| Crystal | Space group | Case | Theory | Computed band gap [eV] |
|---|---|---|---|---|
| MgHfCoGa | F4̄3m | on the lattice of MgHfRhGa | vdW-DF2 | 0.00 |